DFT results

## wurtzite AlN [P63mc], -0.8% biaxial strain in the (10-10) plane
HSEsol results
calculated smallest direct gap: 5.874 eV
experimental value: unstrained AlN (wurtzite, P63mc): band gap = 6.0 eV (300 K)

## Ge₄SSeTe₂ [Pm], -1.6% biaxial strain in the (001) plane
DFT-HSE06 results
calculated smallest direct gap: 0.976 eV